According to CHGNet 0.3.0 (machine-learned potential), orthorhombic BaMn$_2$O$_3$ (Cmmm) (remark: doubtful: it relaxed to a cell whose proportions differ from the given one's by over 8%) has a lowest zone-center optical phonon frequency (negative if imaginary) of -88.83 cm^-1.
At the DFT (PBE) level, rock-salt scandium nitride ((001) biaxial strain, ε = -3%) shows a lowest zone-center optical phonon frequency (negative if imaginary) of 189.3 cm^-1.
According to DFT (PBEsol), cubic indium antimonide (Pa$\bar{3}$) has a lowest zone-center optical phonon frequency (negative if imaginary) of 35.71 cm^-1.
According to PET-MAD-S 1.6 (machine-learned potential), cubic NaCsGeF$_6$ (F$\bar{4}$3m) (at the lattice parameters of NaTlGeF$_6$) has a lowest zone-center optical phonon frequency (negative if imaginary) of 108.4 cm^-1.
At the MACE-MPA-0+D3(BJ) (machine-learned potential) level, tetragonal Sr$_2$HfTiO$_6$ (I4/m) shows a lowest zone-center optical phonon frequency (negative if imaginary) of -37.14 cm^-1.
According to PET-OMAD-S (machine-learned potential), orthorhombic titanium monosilicide (Cmmm) ((001) biaxial strain, ε = +1.5%) has a lowest zone-center optical phonon frequency (negative if imaginary) of 185.6 cm^-1.
According to DFT-LDA, Al2AsSb (R3m) (+4.5% shear strain between [1-100] and [0001]) has a lowest zone-center optical phonon frequency (negative if imaginary) of 55.58 cm^-1.
At the GFN1-xTB (tight binding) level, CoNiSi4 (P4/mmm) (+2% biaxial strain in the (001) plane) shows a lowest zone-center optical phonon frequency (negative if imaginary) of -64.57 cm^-1.
According to PW91, L12 AuCu3 (Pm-3m) (on the lattice of PdCu3) has a lowest zone-center optical phonon frequency (negative if imaginary) of 140.4 cm^-1.
According to PET-OMat-S+D3(BJ) (machine-learned potential), rhombohedral NiClI (R3m) (at a pressure of 4 GPa) has a lowest zone-center optical phonon frequency (negative if imaginary) of 125.6 cm^-1.
According to MACE-MPA-0 (machine-learned potential), HfWCGe (R3m) has a lowest zone-center optical phonon frequency (negative if imaginary) of 86.92 cm^-1.
At the DFT (PBEsol) level, AgCuAl2 (P3m1) shows a lowest zone-center optical phonon frequency (negative if imaginary) of 76.11 cm^-1.
At the MACE-MPA-0 (machine-learned potential) level, orthorhombic Ag$_2$Na$_2$Cl$_3$Br (Pmm2) shows a lowest zone-center optical phonon frequency (negative if imaginary) of 18.96 cm^-1.
According to PET-MAD-S 1.6+D3(BJ) (machine-learned potential), Na4AgF3Br2 (Immm) has a lowest zone-center optical phonon frequency (negative if imaginary) of -102.8 cm^-1.
According to PET-OMAD-S (machine-learned potential), a sheet of HfSeTe has a lowest zone-center optical phonon frequency (negative if imaginary) of 89.90 cm^-1.
At the PET-OMAD-S (machine-learned potential) level, orthorhombic WMoCSi (Pmm2) shows a lowest zone-center optical phonon frequency (negative if imaginary) of 104.7 cm^-1.
At the DFT (PBEsol) level, tetragonal ordered Ga$_{0.5}$Al$_{0.5}$P (P$\bar{4}$m2) (+2.4% biaxial strain parallel to (110), zero out-of-plane strain) shows a lowest zone-center optical phonon frequency (negative if imaginary) of 124.1 cm^-1 and an average electronic part of the relative permittivity of 9.717.
According to PET-MAD-S 1.6 (machine-learned potential), orthorhombic ZrNb$_3$Si$_4$ (Pmm2) has a lowest zone-center optical phonon frequency (negative if imaginary) of -67.04 cm^-1.
At the DFT (PBEsol) level, cubic SrTiO3 (Pm-3m) (at 6 GPa) shows a lowest zone-center optical phonon frequency (negative if imaginary) of 87.15 cm^-1, an average electronic part of the relative permittivity of 6.307, a n$_{avg}$ (long-wavelength limit, mean over directions) of 2.511 and an optical birefringence (extraordinary minus ordinary) of 0.000. As measured, SrTiO3 (Pm-3m) at ambient pressure has a refractive index of 2.409 (single crystal, at 589 nm). As measured, SrTiO3 (perovskite, Pm-3m) at ambient pressure has an electronic permittivity of 5.2. As measured, SrTiO3 (phase not stated) at ambient pressure has a size of the birefringence of 0.001 (single crystal, 99% 18O-substituted, ferroelectric, approximate low-temperature maximum, zero field, rotating analyzer).
At the DFT (PBE) level, SbAlP2 (P-4m2) shows a lowest zone-center optical phonon frequency (negative if imaginary) of 71.64 cm^-1.
At the PBE+D3(BJ) level, α-MgCl2 (R-3m) (+2.4% biaxial strain in the (0001) plane, other dimensions held) shows a lowest zone-center optical phonon frequency (negative if imaginary) of 151.3 cm^-1.
According to Stillinger-Weber (force field), Cd2Hg2S3Se (P3m1) (+1% biaxial strain in the (10-10) plane) has a lowest zone-center optical phonon frequency (negative if imaginary) of 43.37 cm^-1.
At the PET-OMat-S (machine-learned potential) level, tetragonal Nb$_2$WO$_6$ (P4$_2$/mnm) shows a lowest zone-center optical phonon frequency (negative if imaginary) of 106.3 cm^-1.
At the DFT (PBE) level, MgZnO2 (R3m) (+3% biaxial strain in the (0001) plane) shows a lowest zone-center optical phonon frequency (negative if imaginary) of 127.4 cm^-1 and an average electronic part of the relative permittivity of 3.953.
According to PET-OMat-S+D3(BJ) (machine-learned potential), hexagonal zinc sulphide (+0.75% axial strain in the [0001] direction) has a lowest zone-center optical phonon frequency (negative if imaginary) of 70.54 cm^-1.
According to PET-OMat-S (machine-learned potential), Mn2PCl (P3m1) (remark: not the ground state) has a lowest zone-center optical phonon frequency (negative if imaginary) of 53.73 cm^-1.
At the MACE-MPA-0 (machine-learned potential) level, tetragonal Sr$_2$ZrRuO$_6$ (P4/mmm) (remark: not the ground state) shows a lowest zone-center optical phonon frequency (negative if imaginary) of -79.23 cm^-1.
At the SevenNet-l3i5 (machine-learned potential) level, rhombohedral CoNi$_2$Cu$_2$ (R3m) shows a lowest zone-center optical phonon frequency (negative if imaginary) of 70.17 cm^-1.
According to DFT (PBE), tetragonal Sr$_2$ZrTiO$_6$ (I4/m) has a lowest zone-center optical phonon frequency (negative if imaginary) of -38.45 cm^-1, an average electronic part of the relative permittivity of 5.339, a n$_{avg}$ (long-wavelength limit, mean over directions) of 2.311 and an optical birefringence (extraordinary minus ordinary) of 0.017.
At the Tersoff (force field) level, orthorhombic silicon carbide (Amm2) ((001) biaxial strain, ε = +3%) shows a lowest zone-center optical phonon frequency (negative if imaginary) of 273.8 cm^-1.
At the PET-OMat-S (machine-learned potential) level, Ta2NbC3 (P-3m1) shows a lowest zone-center optical phonon frequency (negative if imaginary) of 86.59 cm^-1.
At the DFT (PBEsol) level, tetragonal AgTe$_2$Se (I4/mmm) (-1.5% axial strain in the [001] direction) shows a lowest zone-center optical phonon frequency (negative if imaginary) of 31.85 cm^-1.